Relaxed structures from a DFT study of a free-standing 0.41 nm thick (112) film of Pt2Si (I4/mmm); 2 atomic layers

They can include metastable forms, forms that only their symmetry keeps from distorting, and reference structures, such as a clean host or a free molecule. Many lattices were held, and may come from another functional.

A film (4 Pt and 2 Si atoms), relaxed in PBEsol:
6
Lattice="4.0832 0 0 0 5.5815 0 0 0 17" pbc="T T F"
Pt 0.067 1.431 7.539
Si 2.109 2.791 7.517
Pt 0.067 4.151 7.539
Si 0.067 0 9.483
Pt 2.109 1.36 9.461
Pt 2.109 4.222 9.461

A film (4 Pt and 2 Si atoms), relaxed in r2SCAN:
6
Lattice="4.0832 0 0 0 5.5815 0 0 0 17" pbc="T T F"
Pt 0.067 1.428 7.518
Si 2.109 2.791 7.535
Pt 0.067 4.154 7.518
Si 0.067 0 9.465
Pt 2.109 1.363 9.482
Pt 2.109 4.218 9.482
